DFT results

*CH2C(C)C + *O → *CHC(C)C + *OH on Ru(10-15); rev-vdW-DF2 (remark: not checked against measurements); energy change of the surface reaction, each species adsorbed on its own 1.02 eV